[HISS] an O vacancy with 2 N in place of 2 O beside it near the interface of amorphous HfO2 on amorphous In2O3, 5.4 Å into the amorphous HfO2 from interface 1 (remark: one site in one model; a metastable level in HSE06; a nearby site is lower; a lower state of another sort isn't counted; the same calculation in HSE06 missed its lab check): transition level above valence band of amorphous In2O3 (+1/0) = 1.86 eV